Computed values

Task: estimate the r²SCAN with spin–orbit coupling result for the sodium platinum rhodium oxide Na₂PtRh₂O₆ (space group #12).
Answer: SOC-corrected r2SCAN band gap 1.61 eV

Task: estimate the r²SCAN with spin–orbit coupling result for Pb2Te2O7 (space group Cm).
Answer: SOC-corrected r2SCAN band gap 2.52 eV

Q: What does r²SCAN with spin–orbit coupling give for C₉H₁₃FN₆O₃ (space group #2)?
A: The SOC-corrected r2SCAN band gap is 3.26 eV.

Task: estimate the r²SCAN with spin–orbit coupling result for C₈H₁₆N₄O₂ (space group #14).
Answer: SOC-corrected r2SCAN band gap 5.04 eV

Task: estimate the r²SCAN with spin–orbit coupling result for the yttrium gold sulfide YAuS₂ (space group #166).
Answer: SOC-corrected r2SCAN band gap 1.91 eV

Task: estimate the r²SCAN with spin–orbit coupling result for W₂Se₃S (space group #187).
Answer: SOC-corrected r2SCAN band gap 0.54 eV

Q: What does r²SCAN with spin–orbit coupling give for C13H17BCl2N2 (space group Cc)?
A: The SOC-corrected r2SCAN band gap is 4.12 eV.

Q: What does r²SCAN with spin–orbit coupling give for CdC₅ONH₅Cl₂ (space group #15)?
A: The SOC-corrected r2SCAN band gap is 3.77 eV.